crystal  case  method  remark  harmonic wavenumber ν̃ [cm⁻¹]
bixbyite indium sesquioxide  Mg(In)-N(O) complex, charge +1, C1 symmetry, local vibrational mode: the 2nd highest of 2, in a phonon gap  RPBE at r²SCAN's lattice  its lab check passed, but had no case like this; may lie within the host's longitudinal optical band  265